Q: What does B2GP-PLYP-D3(BJ)//ωB97X-D3(BJ) give for gaseous InMe3(thf) (name: trimethyl(tetrahydrofuran)indium) (remark: not checked against measurements; the ion is at best metastable; a dipole-bound anion wouldn't show in this basis)?
A: The AEA (anion consists of loosely bound fragments) is -0.18 eV.

Q: What does ωB97M-V//ωB97X-D3(BJ) give for gaseous CH2FCH2F (name: 1,2-difluoroethane) (remark: not checked against measurements; the ion is at best metastable; a dipole-bound anion wouldn't show in this basis)?
A: The AEA (anion consists of loosely bound fragments) is -0.74 eV.

Task: estimate the ωB97M-V//ωB97X-D3(BJ) result for gaseous CH3C(NH)NC(CH3)3 (remark: not checked against measurements).
Answer: adiabatic electron affinity EA_ad 2.06 eV

Task: estimate the CCSD(T)//ωB97X-D3(BJ) result for gaseous Sc(NH2)3 (name: triamidoscandium) (remark: not checked against measurements; the ion is at best metastable).
Answer: adiabatic electron affinity EA_ad 0.15 eV and vertical detachment energy of the anion 0.43 eV

Task: estimate the CCSD(T)//ωB97X-D3(BJ) result for gaseous GaH2(NHMe) (name: dihydrido(methylamido)gallium) (remark: not checked against measurements; the ion is at best metastable).
Answer: adiabatic electron affinity EA_ad -0.14 eV and vertical detachment energy of the anion 0.60 eV

Q: What does CCSD(T)//ωB97X-D3(BJ) give for gaseous GeH3(SH) (name: (sulfanyl)germane) (remark: not checked against measurements; the ion is at best metastable)?
A: The adiabatic electron affinity EA_ad is -0.20 eV and the vertical detachment energy of the anion is 1.39 eV.

Task: estimate the ωB97M-V//ωB97X-D3(BJ) result for gaseous CH3Si(CH2)CH3 (remark: not checked against measurements; the ion is at best metastable).
Answer: adiabatic electron affinity EA_ad -0.22 eV

Q: What does CCSD(T)//ωB97X-D3(BJ) give for gaseous VI2 (name: vanadium diiodide) (remark: not checked against measurements)?
A: The adiabatic electron affinity EA_ad is 1.96 eV.

Task: estimate the B2GP-PLYP-D3(BJ)//ωB97X-D3(BJ) result for gaseous SiH3(NSi2H6) (name: trisilylamine (TSA)) (remark: not checked against measurements; the ion is at best metastable).
Answer: adiabatic electron affinity EA_ad -0.87 eV and vertical detachment energy of the anion 0.96 eV

Q: What does ωB97M-V//ωB97X-D3(BJ) give for gaseous Zr(NCO)(OMe)2 (name: (isocyanato)dimethoxozirconium) (remark: not checked against measurements)?
A: The adiabatic electron affinity EA_ad is 0.65 eV.

Q: What does r2SCAN-D4//ωB97X-D3(BJ) give for gaseous NiBr (name: nickel monobromide) (remark: not checked against measurements; the double hybrid and the other functionals disagree; a ground state's spin is unsure)?
A: The adiabatic electron affinity EA_ad is 1.65 eV.

Q: What does ωB97M-V//ωB97X-D3(BJ) give for gaseous WF4(AsH3) (name: (arsine)tetrafluorotungsten) (remark: not checked against measurements)?
A: The AEA (anion consists of loosely bound fragments) is 1.94 eV.

Task: estimate the ωB97M-V//ωB97X-D3(BJ) result for gaseous Mo(dmae) (name: (2-dimethylaminoethoxo)molybdenum) (remark: not checked against measurements; a ground state's spin is unsure).
Answer: adiabatic electron affinity (AEA) for forming the rearranged anion 0.50 eV and vertical detachment energy (VDE) of the structurally rearranged anion 0.89 eV

Q: What does PBE0-D3(BJ)//ωB97X-D3(BJ) give for gaseous CoCp(CO) (name: carbonyl(cyclopentadienyl)cobalt) (remark: not checked against measurements)?
A: The adiabatic electron affinity EA_ad is 0.81 eV and the vertical detachment energy of the anion is 1.29 eV.

Task: estimate the PBE0-D3(BJ)//ωB97X-D3(BJ) result for gaseous In(acac) (name: (acetylacetonato)indium) (remark: not checked against measurements; the ion is at best metastable).
Answer: adiabatic electron affinity EA_ad 0.09 eV and vertical detachment energy of the anion 0.45 eV

Q: What does ωB97M-V//ωB97X-D3(BJ) give for gaseous Ni(C2H4)(CO)3 (name: tricarbonyl(ethylene)nickel) (remark: not checked against measurements)?
A: The AEA (anion consists of loosely bound fragments) is 0.36 eV and the VDE (fragmented anion, loosely held together) is 1.10 eV.

Q: What does ωB97M-V//ωB97X-D3(BJ) give for gaseous MgMe(NH2) (name: amido(methyl)magnesium) (remark: not checked against measurements; the ion is at best metastable)?
A: The adiabatic electron affinity EA_ad is -0.01 eV and the vertical detachment energy of the anion is 0.44 eV.

Task: estimate the ωB97M-V//ωB97X-D3(BJ) result for gaseous SnMe2(OCH2CF3) (name: dimethyl(2,2,2-trifluoroethoxo)tin) (remark: not checked against measurements).
Answer: adiabatic electron affinity EA_ad 2.30 eV

Task: estimate the B2GP-PLYP-D3(BJ)//ωB97X-D3(BJ) result for gaseous Cu(nacnac)(NH3) (name: ammine(N,N'-dimethyl-2,4-pentanediiminato)copper) (remark: not checked against measurements; the ion is at best metastable; a dipole-bound anion wouldn't show in this basis).
Answer: AEA (anion consists of loosely bound fragments) -0.70 eV

Task: estimate the r2SCAN-D4//ωB97X-D3(BJ) result for gaseous SiMe3I (name: iodotrimethylsilane) (remark: not checked against measurements; the ion is at best metastable; a dipole-bound anion wouldn't show in this basis).
Answer: AEA (anion consists of loosely bound fragments) -0.05 eV

Task: estimate the CCSD(T)//ωB97X-D3(BJ) result for gaseous VO2 (name: vanadium dioxide) (remark: not checked against measurements).
Answer: adiabatic electron affinity EA_ad 1.92 eV

Q: What does ωB97M-V//ωB97X-D3(BJ) give for gaseous ZrCl3(CO) (name: carbonyltrichlorozirconium) (remark: not checked against measurements)?
A: The adiabatic electron affinity EA_ad is 2.40 eV.

Task: estimate the ωB97M-V//ωB97X-D3(BJ) result for gaseous WF4(NEt2) (name: (diethylamido)tetrafluorotungsten) (remark: not checked against measurements).
Answer: adiabatic electron affinity EA_ad 1.50 eV

Q: What does r2SCAN-D4//ωB97X-D3(BJ) give for gaseous Ta(NEt2)3 (name: tris(diethylamido)tantalum) (remark: not checked against measurements; more diffuse functions might bind the anion more; the ion is at best metastable)?
A: The adiabatic electron affinity EA_ad is 0.03 eV and the vertical detachment energy of the anion is 0.09 eV.

Q: What does ωB97M-V//ωB97X-D3(BJ) give for gaseous AlMeCl2 (name: dichloro(methyl)aluminium) (remark: not checked against measurements)?
A: The adiabatic electron affinity EA_ad is 0.69 eV and the vertical detachment energy of the anion is 1.78 eV.

Task: estimate the r2SCAN-D4//ωB97X-D3(BJ) result for gaseous Si(iBu)Cl2 (name: dichloro(isobutyl)silicon) (remark: this method's mean absolute error is over its lab check's limit).
Answer: adiabatic electron affinity EA_ad 2.00 eV

Q: What does B2GP-PLYP-D3(BJ)//ωB97X-D3(BJ) give for gaseous Fe(OH)(Me-amd) (name: (N,N'-dimethylacetamidinato)(hydroxo)iron) (remark: not checked against measurements; spin-contaminated)?
A: The adiabatic electron affinity (AEA) for forming the rearranged anion is -0.08 eV and the vertical detachment energy (VDE) of the structurally rearranged anion is 0.67 eV.

Q: What does PBE0-D3(BJ)//ωB97X-D3(BJ) give for gaseous HfCp2Me (name: bis(cyclopentadienyl)(methyl)hafnium) (remark: not checked against measurements; more diffuse functions might bind the anion more)?
A: The adiabatic electron affinity EA_ad is 0.12 eV and the vertical detachment energy of the anion is 0.17 eV.

Task: estimate the ωB97M-V//ωB97X-D3(BJ) result for gaseous OH (name: hydroxyl radical).
Answer: adiabatic electron affinity EA_ad 1.70 eV

Q: What does ωB97M-V//ωB97X-D3(BJ) give for gaseous 4-NCC6H4NH2 (name: 4-aminobenzonitrile) (remark: more diffuse functions might bind the anion more; the ion is at best metastable; a dipole-bound anion wouldn't show in this basis)?
A: The adiabatic electron affinity EA_ad is -0.24 eV.

Q: What does r2SCAN-D4//ωB97X-D3(BJ) give for gaseous EtCp (name: ethylcyclopentadienyl radical) (remark: this method's mean absolute error is over its lab check's limit)?
A: The adiabatic electron affinity EA_ad is 1.57 eV.

Task: estimate the PBE0-D3(BJ)//ωB97X-D3(BJ) result for gaseous CHF2CF2CHF2 (name: 1,1,2,2,3,3-hexafluoropropane) (remark: not checked against measurements; the ion is at best metastable).
Answer: AEA (anion consists of loosely bound fragments) -0.03 eV and VDE (fragmented anion, loosely held together) 4.66 eV